DFT results

MoH2Cp adsorbed on Mo(321) | rev-vdW-DF2 | shortest Mo_ads–Mo_surf distance: 2.51 Å | nearest surface Mo distance from adsorbate C: 2.24 Å | nearest surface Mo distance from adsorbate H: 1.89 Å | longest Mo–C bond in the adsorbed species: 2.49 Å | d_max(C-C) within the adsorbate: 1.54 Å | longest Mo–H bond in the adsorbed species: 1.95 Å